Computed values

Formula, Symmetry, Method, Remark, Result
orthorhombic ordered Al1.5In0.5SbBi, Fmm2, PET-OMat-S (machine-learned potential), -, mean atomic volume 33 Å3/atom
orthorhombic PtBiTe, Pmn2_1, DFT (PBEsol), without LO-TO splitting, highest phonon wavenumber at q = 0 (without LO–TO splitting) 165 1/cm